Computed values

When unstrained AlP (F-43m) is measured, the band gap is 2.52 eV. According to HLE17, zinc-blende AlP [F-43m] (+2.4% uniaxial strain along [111]) has a calculated band-gap energy of 2.7 eV.

At the HSE level, ordered Mg₀.₅Cd₀.₂₅Zn₀.₂₅Te [#115] shows a calculated band-gap energy of 2.4 eV.

According to r²SCAN, TaMo [#67] has a calculated band-gap energy of 0.0 eV.

According to HSE, Na₂H₂ClF₃ [#6] has a calculated band-gap energy of 6.4 eV.

Experiment gives VO2 (monoclinic M1, P21/c) an optical gap of 0.6 eV. According to HISS, paramontroseite vanadium dioxide (remark: doubtful) has a calculated band-gap energy of 2.3 eV.

At the HSE level, CuPtAgAl [#216] shows a calculated band-gap energy of 0.0 eV.

At the HSE level, ordered Sn₀.₅Ge₀.₂₅Si₀.₂₅O₂ [#12] shows a calculated band-gap energy of 3.5 eV.

According to mBJ, HfSiGe₂O₈ [#10] has a calculated band-gap energy of 3.7 eV.

According to HSE, Na₂ScSbS₄ [#10] has a calculated band-gap energy of 2.2 eV.

At the HSE level, ordered Cd₀.₅Mg₀.₅S₀.₂₅Te₀.₅Se₀.₂₅ [#38] shows a calculated band-gap energy of 2.0 eV.

According to GGA-PBEsol, WCuAl₄ [#139] has a calculated band-gap energy of 0.0 eV.

At the rMS-RPBEl level, cubic calcium hexafluorozirconate [#225] ((001) in-plane biaxial strain of +0.8%) shows a calculated band-gap energy of 7.2 eV.

At the PBEsol+DMFT level, Rh₃In [#139] shows a calculated band-gap energy of 0.0 eV.

According to HSE, HfTi₂Ga [#47] has a calculated band-gap energy of 0.0 eV.

At the r²SCAN level, La₃Y₃InGa₂Ge₃ [#5] (biaxially strained by +3% in the (001) plane, cell otherwise fixed) shows a calculated band-gap energy of 0.0 eV.

According to HSE06+D3, LuSbCl₆ [#5] has a calculated band-gap energy of 4.5 eV.

At the HSE level, Pt₃Zn [#123] shows a calculated band-gap energy of 0.0 eV.

According to HSE, CsHSe₃ [#4] has a calculated band-gap energy of 2.1 eV.

According to HSE, CaGeP2O8 [C2/m] has a calculated band-gap energy of 6.3 eV.

When unstrained NbSe2 (trigonal prismatic polymorph) is measured, the band gap is 0 eV (a metal, no gap). According to vdW-DF-cx, 1T-NbSe2 [P-3m1] (+5.4% shear strain between [11-20] and [0001]) has a calculated band-gap energy of 0.0 eV.

According to HSEsol, Y₂OH₄ [#166] has a calculated band-gap energy of 1.6 eV.

At the HSE level, Cu₂YGaSe₄ [#121] shows a calculated band-gap energy of 2.1 eV.

At the HSE level, Pt₃Se₂S₆ [#1] shows a calculated band-gap energy of 0.0 eV.

According to Hartree-Fock, RbKCaSnO₄ [#10] has a calculated band-gap energy of 11.9 eV.